Relaxed structures from a DFT study of Cr on Si's site at the C core of the 90° Shockley partial in SiC (F-43m)

They can include metastable forms and reference structures, such as a clean host or a free molecule. Learned potentials proposed many of the starting structures, and made any amorphous part.

The defect in the dipole's cell (C288CrSi287, net moment 2 μB), relaxed in r2SCAN:
576
Lattice="15.0888 -15.1411 0.0158 16.9147 15.1411 -0.0209 0 0 12.3218" pbc="T T T"
Si 17.457 -12.286 0.011
C 8.445 -7.871 0.013
Si 15.61 -7.253 0.006
C 15.646 -5.362 0.005
C 20.925 -5.388 0.006
Si 22.697 -4.797 0.022
Si 6.6 -4.692 0.009
Si 17.433 -4.735 0.004
C 22.747 -2.915 0.021
C 27.834 -2.908 0.013
C 6.523 -2.802 0.005
C 12.196 -2.821 0
C 17.54 -2.846 0.002
Si 2.871 -2.195 0.011
Si 14.036 -2.196 0.003
C 2.611 -0.308 0.032
C 14.297 -0.313 0.005
Si 0.806 0.322 0.005
Si 6.049 0.361 0.016
C 16.282 2.212 -0.001
C 27.272 2.173 0
Si 18.085 2.842 -0.004
Si 12.826 2.898 0
C 18.156 4.733 0.001
C 23.553 4.699 0.015
C 12.868 4.764 0.006
Si 25.356 5.346 -0.001
Si 14.63 5.378 0.003
Si 19.954 5.354 0.004
C 9.339 7.238 -0.002
C 14.636 7.256 0.006
C 19.968 7.253 0.001
Si 11.103 7.85 0.02
Si 16.4 7.888 0
Si 21.756 7.891 0.004
C 11.078 9.714 0.048
C 16.361 9.776 -0.004
C 21.73 9.792 -0.005
Si 12.821 10.358 0.008
Si 18.125 10.409 -0.007
C 18.026 12.299 -0.015
Si 14.462 12.911 -0.015
Si 10.915 0.5 0.138
Si 23.554 2.772 0.052
Si 24.507 -2.34 0.162
C 25.073 -0.53 0.549
Si 8.814 0.504 1.166
C 26.552 -0.484 1.325
C 9.41 -2.729 1.448
C 13.052 -12.931 1.545
Si 14.815 -12.293 1.549
C 14.739 -10.404 1.548
C 20.03 -10.37 1.53
Si 11.142 -9.786 1.549
Si 16.507 -9.771 1.547
C 11.137 -7.873 1.545
C 16.491 -7.885 1.545
C 21.775 -7.887 1.538
Si 18.261 -7.254 1.544
Si 12.934 -7.246 1.547
C 18.291 -5.373 1.544
C 7.55 -5.292 1.546
C 12.969 -5.347 1.547
Si 20.065 -4.76 1.547
Si 9.368 -4.656 1.507
Si 14.774 -4.727 1.546
C 20.147 -2.881 1.542
C 14.881 -2.835 1.548
Si 16.699 -2.204 1.54
Si 11.34 -2.149 1.527
C 22.188 -0.419 1.499
C 16.942 -0.318 1.528
Si 18.773 0.308 1.502
Si 30.167 0.316 1.512
C 3.259 2.228 1.533
C 13.65 2.22 1.541
C 18.969 2.198 1.529
C 8.449 2.317 1.466
Si 15.428 2.85 1.541
Si 20.807 2.799 1.531
Si 26.29 2.772 1.542
Si 4.982 2.902 1.516
Si 10.201 2.945 1.525
C 15.497 4.737 1.542
C 20.853 4.707 1.541
C 26.262 4.699 1.534
C 10.22 4.793 1.539
Si 6.697 5.398 1.508
Si 11.99 5.38 1.545
Si 17.277 5.368 1.54
C 17.291 7.26 1.54
C 22.669 7.256 1.546
Si 13.746 7.873 1.547
Si 19.072 7.891 1.539
C 13.71 9.751 1.549
C 19.039 9.787 1.535
Si 15.459 10.396 1.537
Si 20.819 10.432 1.534
C 15.365 12.283 1.524
Si 17.104 12.931 1.523
C 16.881 14.823 1.519
Si 23.545 -7.299 1.551
Si 7.546 -7.225 1.556
C 23.538 -5.451 1.561
Si 25.285 -4.841 1.626
C 3.822 -2.812 1.555
Si 21.924 -2.286 1.558
Si 26.949 -2.328 1.562
Si 5.608 -2.143 1.567
C 5.333 -0.257 1.613
C 11.759 -0.298 1.589
Si 3.478 0.343 1.563
Si 13.503 0.329 1.56
C 24.439 2.198 1.617
Si 22.658 5.333 1.56
C 11.988 7.242 1.557
C 25.249 -2.994 1.715
Cr 24.051 0.256 1.935
C 9.093 -0.276 2.893
Si 8.601 -2.102 3.021
C 29.268 -0.333 3.011
Si 21.373 0.251 3.018
Si 27.393 0.277 2.973
Si 7.578 2.945 3.015
C 7.58 4.799 3.042
C 15.714 -12.926 3.088
Si 17.464 -12.287 3.092
C 12.053 -10.416 3.087
C 17.395 -10.404 3.087
Si 13.837 -9.779 3.087
Si 19.149 -9.764 3.081
C 8.444 -7.876 3.094
C 13.825 -7.884 3.085
C 19.13 -7.892 3.083
Si 15.609 -7.255 3.085
Si 20.894 -7.28 3.081
Si 10.239 -7.224 3.082
C 15.646 -5.366 3.085
C 20.9 -5.425 3.087
C 10.258 -5.297 3.07
Si 22.665 -4.855 3.096
Si 12.082 -4.7 3.086
Si 17.432 -4.736 3.084
Si 6.651 -4.634 3.092
C 22.663 -3.034 3.098
C 27.841 -2.901 3.103
C 12.166 -2.803 3.096
C 17.535 -2.849 3.081
C 6.644 -2.667 3.091
Si 2.863 -2.198 3.088
Si 14.026 -2.189 3.091
Si 19.327 -2.227 3.078
C 2.62 -0.307 3.087
C 14.3 -0.307 3.112
C 19.558 -0.339 3.058
Si 0.819 0.323 3.07
Si 10.866 0.347 3.092
Si 16.109 0.323 3.086
C 21.676 2.149 3.091
C 11.016 2.237 3.06
C 16.29 2.212 3.078
C 27.246 2.174 3.059
C 5.822 2.35 3.068
Si 18.093 2.839 3.072
Si 29.036 2.825 3.06
Si 12.791 2.854 3.076
C 12.847 4.735 3.084
C 18.162 4.734 3.077
C 23.553 4.687 3.122
Si 25.358 5.338 3.082
Si 9.343 5.396 3.074
Si 14.619 5.363 3.082
Si 19.96 5.356 3.08
C 9.338 7.249 3.083
C 14.628 7.245 3.085
C 19.978 7.264 3.078
Si 11.106 7.845 3.102
Si 16.396 7.882 3.08
Si 21.772 7.907 3.082
C 11.088 9.698 3.128
C 16.357 9.771 3.076
C 21.762 9.831 3.074
Si 12.823 10.358 3.095
Si 18.122 10.407 3.073
C 18.022 12.296 3.064
Si 14.458 12.918 3.056
Si 6.013 0.499 3.215
Si 23.547 2.756 3.169
Si 24.337 -2.355 3.277
C 23.788 -0.564 3.848
Si 8.106 0.509 4.251
C 22.277 -0.515 4.446
C 8.439 2.319 4.55
C 13.038 -12.936 4.621
Si 14.808 -12.3 4.627
C 14.735 -10.409 4.628
C 20.029 -10.366 4.63
Si 11.151 -9.777 4.628
Si 16.504 -9.775 4.627
C 11.141 -7.87 4.622
C 16.488 -7.889 4.626
C 21.777 -7.885 4.622
Si 18.258 -7.258 4.623
Si 23.546 -7.289 4.639
Si 7.544 -7.228 4.635
Si 12.936 -7.246 4.624
C 12.972 -5.35 4.622
C 18.284 -5.38 4.625
C 23.544 -5.436 4.647
C 7.549 -5.297 4.632
Si 20.057 -4.774 4.625
Si 9.364 -4.66 4.622
Si 14.776 -4.729 4.624
C 20.126 -2.902 4.626
C 3.804 -2.831 4.622
C 14.886 -2.84 4.624
C 9.402 -2.732 4.619
Si 21.892 -2.343 4.622
Si 26.954 -2.275 4.634
Si 16.699 -2.205 4.622
Si 5.573 -2.145 4.628
C 26.723 -0.382 4.55
C 16.942 -0.32 4.621
Si 3.416 0.334 4.646
Si 13.439 0.34 4.648
Si 18.748 0.311 4.602
Si 30.149 0.312 4.571
C 3.253 2.228 4.622
C 13.639 2.222 4.621
C 18.956 2.202 4.615
Si 15.426 2.846 4.617
Si 20.784 2.813 4.617
Si 26.339 2.81 4.634
Si 4.978 2.907 4.62
Si 10.195 2.899 4.598
C 15.495 4.735 4.621
C 20.844 4.717 4.624
C 26.28 4.715 4.619
C 10.216 4.765 4.609
Si 22.65 5.341 4.644
Si 6.699 5.396 4.594
Si 11.984 5.369 4.626
Si 17.277 5.364 4.618
C 11.986 7.234 4.638
C 17.289 7.255 4.619
C 22.665 7.26 4.627
Si 13.746 7.867 4.627
Si 19.07 7.886 4.618
C 13.713 9.742 4.627
C 19.035 9.78 4.612
Si 15.459 10.396 4.615
Si 20.813 10.422 4.612
C 15.364 12.287 4.601
Si 17.106 12.932 4.601
C 16.884 14.825 4.583
Si 25.3 -4.833 4.685
C 25.278 -2.984 4.74
Si 11.296 -2.152 4.651
C 5.16 -0.283 4.682
C 11.577 -0.268 4.694
C 24.559 2.139 4.735
Si 24.98 0.25 4.979
C 7.824 -0.284 5.961
C 10.272 -5.325 6.15
Si 8.318 -2.137 6.093
C 19.625 -0.341 6.11
C 29.357 -0.338 6.126
Si 21.497 0.249 6.061
Si 27.563 0.263 6.084
C 21.69 2.152 6.138
C 5.873 2.255 6.144
Si 7.588 2.932 6.102
C 7.579 4.787 6.128
Si 9.345 5.383 6.149
C 18.027 12.299 6.145
Si 14.467 12.908 6.144
C 15.708 -12.927 6.17
Si 17.458 -12.286 6.172
C 12.054 -10.413 6.169
C 17.394 -10.399 6.168
Si 13.837 -9.777 6.169
Si 19.148 -9.745 6.163
C 8.443 -7.878 6.175
C 13.823 -7.882 6.167
C 19.137 -7.872 6.164
Si 15.608 -7.254 6.167
Si 20.906 -7.258 6.163
Si 10.241 -7.237 6.163
C 15.644 -5.364 6.167
C 20.927 -5.386 6.168
Si 22.7 -4.792 6.185
Si 6.599 -4.692 6.17
Si 12.091 -4.713 6.162
Si 17.431 -4.736 6.165
C 22.753 -2.907 6.188
C 27.842 -2.917 6.17
C 6.522 -2.802 6.166
C 12.195 -2.822 6.161
C 17.535 -2.847 6.164
Si 2.871 -2.195 6.171
Si 14.034 -2.197 6.164
Si 19.332 -2.224 6.157
C 2.611 -0.308 6.192
C 14.296 -0.314 6.165
Si 0.807 0.322 6.164
Si 16.096 0.322 6.152
Si 6.048 0.36 6.178
C 16.282 2.211 6.159
C 27.267 2.159 6.163
C 11.073 2.345 6.154
Si 18.085 2.841 6.154
Si 23.541 2.755 6.22
Si 29.043 2.832 6.153
Si 12.826 2.898 6.161
C 18.156 4.733 6.16
C 23.55 4.683 6.184
C 12.868 4.764 6.166
Si 25.351 5.334 6.162
Si 14.631 5.377 6.163
Si 19.953 5.353 6.163
C 9.34 7.237 6.159
C 14.636 7.255 6.167
C 19.967 7.253 6.161
Si 11.104 7.848 6.181
Si 16.4 7.888 6.16
Si 21.756 7.889 6.164
C 11.081 9.71 6.209
C 16.361 9.775 6.156
C 21.729 9.791 6.155
Si 12.825 10.354 6.167
Si 18.125 10.409 6.153
Si 24.522 -2.324 6.329
Si 10.915 0.5 6.299
C 25.065 -0.501 6.785
Si 8.814 0.504 7.327
C 26.592 -0.493 7.485
C 9.409 -2.73 7.609
C 8.449 2.317 7.627
C 13.052 -12.934 7.706
Si 14.814 -12.294 7.71
C 14.738 -10.405 7.708
C 20.031 -10.369 7.691
Si 11.132 -9.801 7.711
Si 16.506 -9.772 7.708
C 11.13 -7.883 7.706
C 16.491 -7.885 7.706
C 21.776 -7.886 7.699
Si 12.93 -7.252 7.708
Si 18.262 -7.252 7.705
Si 23.546 -7.298 7.712
Si 7.544 -7.227 7.717
C 23.542 -5.451 7.721
C 12.966 -5.351 7.708
C 18.292 -5.371 7.705
C 7.549 -5.294 7.707
Si 20.066 -4.757 7.707
Si 9.367 -4.658 7.668
Si 14.772 -4.729 7.708
C 20.148 -2.873 7.703
C 3.821 -2.812 7.715
C 14.878 -2.836 7.71
Si 21.922 -2.277 7.716
Si 26.963 -2.331 7.718
Si 16.695 -2.205 7.702
Si 5.607 -2.143 7.728
Si 11.339 -2.15 7.688
C 22.168 -0.386 7.656
C 16.935 -0.318 7.69
Si 3.477 0.343 7.724
Si 13.503 0.329 7.721
Si 18.758 0.309 7.664
Si 30.171 0.313 7.672
C 3.259 2.228 7.694
C 13.65 2.22 7.702
C 18.962 2.198 7.69
Si 26.268 2.731 7.709
Si 15.429 2.85 7.702
Si 20.796 2.803 7.694
Si 4.982 2.902 7.677
Si 10.201 2.945 7.686
C 15.497 4.737 7.703
C 20.848 4.709 7.702
C 26.244 4.67 7.696
C 10.221 4.793 7.7
Si 22.654 5.331 7.723
Si 6.697 5.399 7.669
Si 11.99 5.379 7.706
Si 17.277 5.367 7.701
C 11.989 7.241 7.718
C 17.29 7.259 7.701
C 22.667 7.255 7.707
Si 13.747 7.872 7.709
Si 19.071 7.891 7.7
C 13.712 9.75 7.711
C 19.039 9.787 7.696
Si 15.46 10.395 7.698
Si 20.819 10.432 7.694
C 15.367 12.281 7.686
Si 17.106 12.931 7.684
C 16.883 14.822 7.679
Si 25.291 -4.842 7.786
C 5.333 -0.257 7.774
C 11.758 -0.299 7.75
C 24.383 2.109 7.811
C 25.262 -2.998 7.874
Si 23.914 0.232 8.03
C 9.093 -0.276 9.054
Si 27.404 0.269 9.122
C 15.714 -12.926 9.249
C 12.052 -10.418 9.247
C 17.395 -10.403 9.247
Si 13.835 -9.78 9.247
Si 19.15 -9.762 9.242
C 13.824 -7.885 9.246
C 19.132 -7.89 9.244
Si 15.609 -7.256 9.246
Si 20.895 -7.278 9.242
Si 10.237 -7.227 9.243
C 15.646 -5.366 9.245
C 20.903 -5.421 9.247
C 10.257 -5.299 9.231
Si 12.081 -4.701 9.247
Si 17.432 -4.736 9.245
C 17.535 -2.848 9.242
Si 2.863 -2.198 9.249
Si 19.325 -2.225 9.24
Si 8.601 -2.102 9.182
C 2.619 -0.307 9.249
C 19.548 -0.337 9.22
C 29.276 -0.334 9.173
Si 0.818 0.323 9.232
Si 16.107 0.324 9.25
Si 21.342 0.266 9.186
C 11.017 2.237 9.221
C 16.288 2.212 9.24
C 27.245 2.168 9.221
C 5.822 2.35 9.229
Si 18.09 2.84 9.236
Si 29.034 2.823 9.219
Si 7.578 2.945 9.175
Si 12.792 2.854 9.238
C 12.848 4.735 9.245
C 18.161 4.735 9.239
C 7.58 4.799 9.203
Si 25.352 5.334 9.243
Si 9.343 5.396 9.235
Si 14.62 5.363 9.244
Si 19.958 5.357 9.242
C 9.339 7.248 9.244
C 14.628 7.245 9.247
C 19.977 7.265 9.239
Si 16.396 7.883 9.242
Si 21.771 7.909 9.242
C 16.357 9.771 9.238
C 21.761 9.832 9.234
Si 18.122 10.407 9.234
C 18.021 12.296 9.226
Si 14.461 12.918 9.218
Si 17.464 -12.287 9.253
C 8.442 -7.879 9.254
Si 22.668 -4.851 9.253
Si 6.651 -4.634 9.252
C 22.674 -3.025 9.251
C 27.845 -2.902 9.266
C 12.165 -2.804 9.257
C 6.644 -2.667 9.252
Si 14.025 -2.19 9.253
C 14.298 -0.307 9.274
Si 10.866 0.347 9.253
C 21.661 2.156 9.257
Si 23.532 2.764 9.337
C 23.546 4.687 9.283
Si 11.107 7.844 9.263
C 11.09 9.696 9.29
Si 12.824 10.358 9.257
Si 24.354 -2.354 9.423
Si 6.012 0.5 9.376
C 23.842 -0.519 9.881
Si 8.106 0.509 10.411
C 22.31 -0.508 10.568
C 26.733 -0.373 10.708
Si 30.146 0.312 10.734
C 8.439 2.319 10.71
C 16.882 14.825 10.747
C 13.038 -12.935 10.781
Si 14.809 -12.299 10.787
C 14.735 -10.408 10.788
C 20.029 -10.366 10.791
Si 11.152 -9.775 10.788
Si 16.505 -9.774 10.787
C 11.142 -7.868 10.782
C 16.489 -7.888 10.787
C 21.777 -7.885 10.782
Si 18.259 -7.257 10.784
Si 23.546 -7.289 10.798
Si 7.544 -7.225 10.794
Si 12.937 -7.245 10.785
C 18.287 -5.378 10.785
C 23.543 -5.435 10.805
C 7.549 -5.296 10.792
C 12.973 -5.349 10.782
Si 20.06 -4.77 10.785
Si 25.298 -4.832 10.842
Si 9.365 -4.659 10.783
Si 14.777 -4.728 10.785
C 20.135 -2.896 10.783
C 3.804 -2.831 10.784
C 14.887 -2.84 10.786
C 9.402 -2.732 10.78
Si 21.905 -2.335 10.773
Si 26.952 -2.27 10.794
Si 11.296 -2.152 10.812
Si 16.701 -2.204 10.784
Si 5.573 -2.144 10.789
C 5.16 -0.283 10.843
C 16.944 -0.319 10.785
Si 3.416 0.335 10.807
Si 13.439 0.34 10.81
Si 18.75 0.313 10.77
C 3.253 2.228 10.783
C 13.638 2.222 10.783
C 18.954 2.204 10.78
Si 15.426 2.847 10.779
Si 20.782 2.816 10.784
Si 26.342 2.817 10.791
Si 4.978 2.908 10.781
Si 10.195 2.9 10.759
C 15.495 4.735 10.783
C 20.843 4.72 10.787
C 26.282 4.719 10.778
C 10.216 4.765 10.77
Si 22.648 5.349 10.803
Si 6.699 5.397 10.754
Si 11.984 5.369 10.787
Si 17.277 5.365 10.78
C 11.986 7.235 10.8
C 17.289 7.256 10.781
C 22.664 7.266 10.786
Si 13.746 7.868 10.789
Si 19.07 7.886 10.78
C 13.713 9.744 10.791
C 19.035 9.78 10.774
Si 15.459 10.397 10.778
Si 20.813 10.423 10.773
C 15.363 12.288 10.766
Si 17.105 12.932 10.764
C 25.273 -2.98 10.895
C 11.577 -0.268 10.856
C 24.562 2.15 10.885
Si 24.979 0.271 11.082
C 7.824 -0.284 12.122
Si 21.545 0.249 12.227
Si 27.553 0.279 12.247
C 15.708 -12.926 12.331
C 12.058 -10.407 12.33
C 17.394 -10.399 12.329
Si 13.84 -9.774 12.33
Si 19.148 -9.745 12.324
C 13.826 -7.879 12.327
C 19.136 -7.873 12.325
Si 20.905 -7.26 12.323
Si 10.244 -7.232 12.323
C 10.273 -5.322 12.31
Si 12.092 -4.711 12.323
Si 19.341 -2.223 12.318
Si 8.319 -2.136 12.254
C 19.645 -0.341 12.268
C 29.346 -0.335 12.292
Si 16.098 0.323 12.316
C 21.705 2.154 12.299
C 5.873 2.255 12.305
C 11.073 2.345 12.315
Si 29.048 2.838 12.312
Si 7.588 2.932 12.263
C 7.579 4.787 12.289
Si 9.344 5.384 12.309
